DFT results

When a zinc dopant on an aluminum site (Zn_{Al}) (12-fold site) in Y3Ti3Al2C2 (Cmm2, orthorhombic) (sublattice concentration 1/6) is calculated with PBE, the a is 6.416 Å, the b is 6.416 Å, the lattice constant c is 9.117 Å, the ⟨d⟩ from the doped site to its 12 NNs is 3.156 Å and the per-atom volume change ΔV/V0 is -0.047 %. When a (10-11)-oriented film of Mg3Cd (thickness t ≈ 7 Å) is calculated with PBEsol, the a is 6.243 Å, the b is 14.74 Å, the average nearest-neighbor distance is 2.978 Å and the height difference Δz between the highest and lowest atoms is 6.788 Å. When alpha-PbO2-type germanium dioxide (Pbcn, orthorhombic) is calculated with r2SCAN, the a is 4.317 Å, the b is 5.331 Å and the lattice constant c is 4.782 Å. We ran r2SCAN on GeSi9 (R3m, rhombohedral) and found that its a is 3.863 Å and its lattice constant c is 47.23 Å. We ran r2SCAN on CdZn3O4 (Pm, monoclinic) and found that its a is 5.371 Å, its b is 3.308 Å, its lattice constant c is 5.819 Å, its ρ is 5.984 g/cm3, its average nearest-neighbor distance is 1.992 Å and its average distance between Cd and its 4 nearest neighbours is 2.177 Å. We ran LDA on Hg substituting for In in ZnInAlS4 (I-4) (1 in 5) and found that its a is 5.184 Å, its lattice constant c is 10.91 Å, its ⟨d⟩ from the doped site to its 4 NNs is 2.500 Å and its per-atom volume change ΔV/V0 is -0.369 %. When Ge3Si5 (Amm2, orthorhombic) is calculated with PBEsol, the a is 3.913 Å, the b is 7.813 Å and the lattice constant c is 11.04 Å. We ran PBEsol on a sheet of W2MoS4Se2 and found that its a is 3.186 Å, its b is 16.55 Å and its height difference Δz between the highest and lowest atoms is 3.299 Å. We ran LDA on Al substituting for B (next to 2 B, 2 Co, 3 Fe and 2 Ni) in Fe2CoNiB4 (Pm) (25% Al) and found that its a is 4.254 Å, its b is 2.750 Å, its lattice constant c is 5.934 Å, its ⟨d⟩ from the doped site to its 9 NNs is 2.342 Å and its per-atom volume change ΔV/V0 is 16.04 %. When a zinc dopant on a silver site (Zn_{Ag}) in pyrochlore silver antimonate (sublattice concentration 1/8) is calculated with PBEsol, the a is 10.29 Å, the ⟨d⟩ from the doped site to its 6 NNs is 2.410 Å and the per-atom volume change ΔV/V0 is 0.066 %. We ran PBE on MgZnO2 (Pmn21, orthorhombic) and found that its a is 3.301 Å, its b is 5.672 Å and its lattice constant c is 5.241 Å. When a copper dopant on a palladium site (Cu_{Pd}) in palladium disulfide (Pbca, orthorhombic) (sublattice concentration 1/8) is calculated with PBE+D3(BJ), the a is 5.583 Å, the b is 5.625 Å, the lattice constant c is 6.685 Å, the ⟨d⟩ from the doped site to its 4 NNs is 2.352 Å and the per-atom volume change ΔV/V0 is -3.932 %.